Task: estimate the PBE0-D3(BJ)//ωB97X-D3(BJ) (ωB97X-V for some structures) result for the product complex of the gas-phase ligand exchange WOF4 + AlCl3 → WOClF3 + AlCl2F (singlet) (remark: not checked against measurements).
Answer: enthalpy at 298 K relative to the separated reactants -118.9 kJ/mol

Task: estimate the PW6B95-D3(BJ)//ωB97X-D3(BJ) result for the initial complex formed between ScCl3 and H2O2 in the gas phase before protolytic cleavage to Sc(OOH)Cl2 and HCl (singlet spin state) (remark: not checked against measurements).
Answer: enthalpy at 298 K relative to the separated reactants -107.7 kJ/mol